Simulation summary

Calculations on GaAl3P2As2 (Cmm2) with DD-RSH-CAM yield a theoretical lowest direct bandgap of 1.953 eV.